Simulation summary

| formula | system | method | remark | result |
|---|---|---|---|---|
| Ru(0001), with a quarter layer of O in hcp hollows (2×2) | C atom (bonded to H, 2 C and Ru, and to Ru of the surface) of intact adsorbed RuCp2, coverage 0.99 per nm² | r2SCAN on r2SCAN+rVV10 geometries | - | Q_Bader of C (ground state) -0.22 e; final-state Bader charge of C, including the core-hole charge -1.20 e; core-hole-induced increase in the adsorbate's Bader electron count (overestimates CT) 0.48 |
| oxygen vacancy with incorporated fluorine near the interface between amorphous HfO2 and the amorphous InGaZn4O7 beneath it | depth in a-InGaZn4O7 = 1.8 Å, relative to interface 1 | HISS | one site in one model; a lower structure may be missing; not checked against measurements | energy required to remove the F atom to a free atom, with the Fermi level at the VBM of amorphous InGaZn4O7 1.48 eV; Eb(F) at EF = midgap of a-InGaZn4O7 (vs. free F atom, Eb > 0 means bound) 3.18 eV; dissociation energy for release of a free F atom, EF = E_CBM of a-InGaZn4O7 4.87 eV |